Compound	Symmetry	Method	States at the Fermi level [per eV per atom]
Hf3Mn2Cu	P4/mmm	r²SCAN	0.90
orthorhombic Zr$_{11}$Co$_4$Ga$_9$ intermetallic	Cmmm	r²SCAN	0.42
orthorhombic YNi$_5$Si$_2$ (yttrium nickel silicide)	Immm	r²SCAN	0.48
tetragonal Sr$_8$Rh$_3$NbO$_{16}$ (strontium rhodium niobium oxide)	I$\bar{4}$2m	r²SCAN	0.23
tetragonal CaIn$_2$Sb (calcium indium antimonide)	P4/mmm	r²SCAN+rVV10	0.40
hexagonal ZrCuZn intermetallic	P$\bar{6}$m2	r²SCAN	0.60
tetragonal Y$_2$CuAu$_4$Ga$_3$ intermetallic	P$\bar{4}$m2	r²SCAN	0.50
tetragonal LaIr$_2$Al$_9$ intermetallic	I4$_1$/amd	r²SCAN	0.38
tetragonal Ti$_3$Ni$_2$Ru intermetallic	P4/mmm	r²SCAN	0.84
hexagonal LaPtZn intermetallic	P$\bar{6}$m2	r²SCAN	0.61
tetragonal PtTl$_2$ intermetallic	I4/mcm	r²SCAN	0.36
monoclinic Pt$_2$Cu$_5$Au$_2$ intermetallic	C2/m	r²SCAN	0.37
monoclinic NdYb$_3$S$_6$ (neodymium ytterbium sulfide)	P2$_1$/m	r²SCAN+rVV10	0.54
cubic CaLaCuSn intermetallic	F$\bar{4}$3m	r²SCAN	0.30
Y2ScMg	Imm2	r²SCAN	1.10
orthorhombic ZrTi intermetallic	Pmma	r²SCAN	0.90
hexagonal TlMo$_3$Te$_3$ (thallium molybdenum telluride)	P6$_3$/m	r²SCAN+rVV10	0.061
cubic ZrNbZn$_4$ intermetallic	F$\bar{4}$3m	r²SCAN	0.48
tetragonal Co$_6$GeSi	P4/mmm	r²SCAN	0.46
Ba3Cu3Zn8	Immm	r²SCAN	0.51
rhombohedral Ca$_4$Ag$_2$Au intermetallic	R$\bar{3}$m	r²SCAN	0.92
orthorhombic Ca$_3$AuGa$_2$ intermetallic	Cmmm	r²SCAN	0.49
orthorhombic BaPtZn$_4$ intermetallic	Pmma	r²SCAN	0.49
tetragonal ScPd$_9$Te$_2$ (scandium palladium telluride)	P4/mmm	r²SCAN	0.69
monoclinic CoTaSe$_2$ (cobalt tantalum selenide)	P2$_1$/c	r²SCAN+rVV10	0.10
tetragonal Zr$_3$Co$_2$Zn intermetallic	P4/mmm	r²SCAN	0.43
orthorhombic Fe$_3$Ta$_2$S$_8$ (iron tantalum sulfide)	Pbam	r²SCAN	0.15
monoclinic La$_2$Y$_3$Ge$_4$ (lanthanum yttrium germanide)	P2$_1$/c	r²SCAN	0.47
orthorhombic Mg$_5$TaPt$_6$ intermetallic	Cmmm	r²SCAN	0.32
monoclinic La$_3$Pd$_2$Cu intermetallic	P2$_1$/m	r²SCAN	0.76
cubic Ta$_3$Cr$_3$N (tantalum chromium nitride)	Fd$\bar{3}$m	r²SCAN	0.60
NbFe3B2	Cmmm	r²SCAN	0.64